DFT results

reaction HI* → H* + I* on Ru(0001) precovered with 1.9 (Cp) per nm², 1.59 nm² surface supercell by rev-vdW-DF2 (remark: this method missed its lab check on clean surfaces' barriers; the clean surface's value is doubtful; the clean surface's cell may differ in width) => coverage-induced shift of the transition-state energy from its clean-surface value, both relative to the gas phase 0.27 eV
2H-phase MoS2 (P63/mmc) with 1% Br-for-S substitution (dopant concentration 3.7×10²⁰ cm⁻³), 3D bulk layered phase, charge-neutral ordered dopants, undoped r2SCAN+rVV10 cell, dopant site with only a mirror plane (m), no spin-orbit by TASK on r2SCAN+rVV10 geometries (remark: not checked against measurements; another form is close in energy, and other methods may prefer it) => majority-spin energy shift due to doping of the lowest-lying state of the split conduction band bottom -0.103 eV, spectral weight carried by the lowest component of the split majority-spin conduction band edge 15 %, doping-induced shift of the second-lowest majority-spin CBM sublevel -0.008 eV, w2 of the split conduction band minimum (majority spin) 64 %, doping-induced shift of the third-lowest level into which the conduction band edge splits, majority spin 0.149 eV, spectral weight of the third-lowest level into which the conduction band edge splits, majority spin 9 %
elementary step C2H6* + * → C2H5* + H* on Mo5Si3(110) with Si termination by RPBE//rev-vdW-DF2 (remark: not checked against measurements) => reaction energy relative to isolated adsorbed species, without coadsorbate interactions -0.05 eV
amorphous In-Ga oxide (In:Ga = 1:1), In atom (with a share of the trapped electrons; neighbours O at 2.13 and 2.21 Å; nearest metal Ga at 3.15 Å; 2.82 Å from the defect) at interstitial H (charge -1; as a hydroxyl; nearest metals Ga at 2.4 Å, In at 2.7 Å, In at 2.8 Å, Ga at 3.0 Å and Ga at 3.1 Å) by LAK on r2SCAN geometries (remark: such values missed their lab check, which had only other elements; a learned potential made the glass; it may ionize in a larger cell; metals trap two of the electrons, and in HSE06 such forms are almost never as stable as charge +1) => C_Q (e²qQ/h) of ¹¹⁵In 361 MHz, asymmetry parameter η of the electric field gradient tensor 0.69
third transition state of HF attack on the silicon nitride model cluster SiF3-N(SiH3)2 in aqueous solution (Si–N cleavage pathway), 2 further explicit waters, etchant at 1 mol/L, associative path; at this point: Si-O forms by B3LYP-D4/C-PCM => Si-N bond distance (bond to the leaving group) 1.954 angstrom, modulus of the imaginary frequency ωi 68 cm^-1, length of the forming Si–O bond 2.991 angstrom, entering group–reaction centre–leaving group angle 89 degrees
a free-standing (011) film of 8 cation layers cut from non-polar orthorhombic (Pbcn) ZrO2, indexed on a 5.0 × 5.6 × 5.2 Å cell, bare by HSE06 on r2SCAN+rVV10 geometries (remark: not checked against measurements; the Pbcn crystal isn't quite a minimum; it may have no barrier to the lower form; only metastable; the k-mesh can miss a band edge) => electron affinity averaged over both surfaces 1.44 eV
amorphous oxide with a metal composition of In:Ga:Zn = 3:1:1, O atom (bonded to 2 In and 1 Ga; 3.98 Å from the defect) at interstitial H (charge -1; as a hydroxyl; nearest metals Ga at 2.6 Å, Ga at 2.7 Å, In at 2.7 Å, In at 2.8 Å and In at 3.2 Å) by HSE06 on r2SCAN geometries (remark: such values missed their lab check; a learned potential made the glass; metals trap two of the electrons, and in HSE06 such forms are almost never as stable as charge +1) => ¹⁷O quadrupole coupling C_Q (eQV_zz/h) 6.11 MHz
cubic Dy2O3, Ag_i center by HSE (remark: a lower state may be missing; the guest may have taken a host atom's site; the carriers may be the host's own; a charge may not be stable; a further charge may be stable; this method missed its lab check) => lowest stable charge state -1 e